Calculated properties

When Ge₄Ni₄Ti₃Zr [P4̄3m, no. 215] is calculated with LDA, the excess enthalpy over a mechanical mixture of F4̄3m TiNiGe and F4̄3m ZrNiGe is 16.82 meV per atom.